formula	system	method	result
orthorhombic antipolar ZrO₂ (space group No. 61, Pbca) containing praseodymium on 12.5% of its cation sites and charge-balancing oxygen vacancies on 3.12% of its O sites	zero stress, one Zr₂₈Pr₄O₆₂ special quasirandom structure (SQS)	r2SCAN+rVV10	average Bader charge of Pr 2.23 e; average Bader charge of Zr 2.68 e; average Bader charge of O -1.35 e
vacancy-compensated Pr-doped Hf₀.₅Zr₀.₅O₂ (monoclinic, P21/c) with 6.25% Pr on cation sites and 1.56% vacancies on O sites	zero stress, one Hf₁₅Zr₁₅Pr₂O₆₃ special quasirandom structure (SQS)	r2SCAN+rVV10	average Bader charge of Pr 2.22 e; average Bader charge of Hf 2.72 e; average Bader charge of Zr 2.67 e; average Bader charge of O -1.35 e